First-principles data

Crystal	Space group	System	Method	Remark	Result
C30H48O	P1	-	r2SCAN+rVV10	-	⟨q_Bader⟩(C) 0.04 e; ⟨q_Bader⟩(H) 0.00 e; ⟨q_Bader⟩(O) -1.20 e
triclinic C6H6CdN4O4	P-1	-	r2SCAN+rVV10	-	electron m* at 5° relative to the c axis 2.9 mₑ; electron effective mass along an axis tilted 10 degrees from [110] 14 mₑ; electron effective mass along an axis tilted 10 degrees from [1−10] 28 mₑ
orthorhombic LaCoSn3	Cmmm	-	r2SCAN	-	La 5d partial density of states at the Fermi level per eV per La atom 0.55; La 4f partial density of states at the Fermi level per eV per La atom 0.069; Co 3d partial density of states at the Fermi level per eV per Co atom 1.13; Sn 5s partial density of states at the Fermi level per eV per Sn atom 0.026; Sn 5p partial density of states at the Fermi level per eV per Sn atom 0.19
monoclinic FrAlTe2	C2/c	-	r2SCAN+rVV10	-	Fr-site Vzz 9.91 ×10²¹ V/m²; asymmetry parameter η of the Fr EFG tensor 0.49; Al-site Vzz 0.197 ×10²¹ V/m²; asymmetry parameter η of the Al EFG tensor 0.01; Al quadrupolar coupling constant CQ (absolute value) 0.699 MHz; highest Al NQR frequency 0.210 MHz
tetragonal CoPd6Zn	P4/mmm	-	r2SCAN	-	Drude plasma energy ħΩ_p 5.52 eV; RMS Fermi velocity 4.14 ×10⁵ m/s; resistivity–mean free path product (ρλ) 8.37 ×10⁻¹⁶ Ω m²; plasma frequency along the direction where it is lowest 4.93 eV; maximum plasma frequency 5.79 eV; ρ0λ along the best axis 7.53 ×10⁻¹⁶ Ω m²
TaMnIrGa	F-43m	193Ir Mössbauer spectrum	r2SCAN	-	Ir IS vs. Ir metal 0.54 mm/s; ΔEQ(Ir) 0.00 mm/s
Nb6IrGa	Pm-3	-	r2SCAN	-	DOS at EF with SOC 0.82 per eV per atom
tetragonal CaScSb	P4/nmm	-	r2SCAN+rVV10	-	Sc–Sb nearest-neighbor distance 3.05 Å; Ca–Sb nearest-neighbor distance 3.24 Å
orthorhombic V2WGe6	C222	-	r2SCAN	-	C44 116 GPa; C55 121 GPa; C66 113 GPa
MnNi2Pt	P4/mmm	-	r2SCAN	-	Mn-site Vzz 1.42 ×10²¹ V/m²; asymmetry parameter η of the Mn EFG tensor 0.00; Mn quadrupolar coupling constant CQ (absolute value) 11.4 MHz; highest Mn NQR frequency 3.41 MHz; Ni-site Vzz -1.97 ×10²¹ V/m²; asymmetry parameter η of the Ni EFG tensor 0.40
rhombohedral Tb6PuO12	R-3	-	r2SCAN	-	μ_Pu (excl. 4f moments) 2.06 μ_B
tetragonal NiRh3Ga2	P4/mmm	-	r2SCAN	-	unscreened plasma energy of the conduction electrons 4.23 eV; minimum unscreened ħω_p over polarizations 3.75 eV; lowest plasmon energy ħω_pl 19.24 eV; −ε1/ε2 at 633 nm 0.03; solar absorptance αs (opaque) 42 %; light transmittance τv of a 10 nm layer 17 %
tetragonal Mg3Pd2Sn	P4/mmm	-	r2SCAN	-	density of electronic states at εF 0.34 per eV per atom
monoclinic ytterbium oxide hydroxide	-	-	r2SCAN	-	shear modulus G 64.8 GPa; Young's modulus of elasticity 165 GPa; transverse contraction ratio 0.27; mass per unit volume 8.17 g/cm^3; bulk modulus 122 GPa; A^U 0.39
orthorhombic BaRu2C2	Fddd	-	r2SCAN	-	intensity reflection coefficient at 450 nm 49 %; intensity reflection coefficient at 550 nm 48 %; intensity reflection coefficient at 633 nm 45 %; intensity reflection coefficient at 650 nm 45 %
Li3Ni2OsO6	C2/m	-	HSE06	-	computed Eg 2.60 eV
Ti2VIr3	Pmmm	-	r2SCAN	-	V quadrupolar coupling constant CQ (absolute value) 1.46 MHz; highest V NQR frequency 0.299 MHz
V5W5Cr2	C2/m	-	r2SCAN	-	unscreened plasma energy of the conduction electrons 5.42 eV; minimum unscreened ħω_p over polarizations 4.94 eV; lowest plasmon energy ħω_pl 11.02 eV; solar absorptance αs (opaque) 36 %; light transmittance τv of a 10 nm layer 16 %; hyperbolic bandwidth 0.00 eV
rhombohedral BaOsF6	R-3	-	r2SCAN + SOC	may be wrong, to judge by measurements	spin magnetization 0.20 T
orthorhombic YGa4Al	Pmma	-	r2SCAN	-	Al 3p orbital occupancy per atom 1.8; occupied Al 3p band center relative to the Fermi level -4.63 eV
Ag2Mn3Br8	R-3m	-	r2SCAN+U+rVV10	-	spacing between the uppermost valence band and the next one of like spin 0.00 eV
triclinic KNd(SO4)2	P-1	-	r2SCAN	-	⟨q_Bader⟩(K) 0.90 e; ⟨q_Bader⟩(Nd) 2.39 e; ⟨q_Bader⟩(S) 4.09 e; ⟨q_Bader⟩(O) -1.43 e
orthorhombic BaPbSe2	Pmm2	-	r2SCAN+rVV10	-	E_above_hull 25 meV/atom; cohesive energy (E_coh) 4.19 eV atom⁻¹; mass per unit volume 6.33 g/cm^3; heat of formation with spin-orbit effects included -1.458 eV atom⁻¹
orthorhombic InTiF5	Immm	-	r2SCAN+U	-	band gap pressure coefficient -321 meV/GPa; computed hydrostatic deformation potential of the gap (dE_g/dlnV) 9.09 eV; computed derivative of the smallest direct gap with respect to ln V 8.45 eV; bulk modulus 28.4 GPa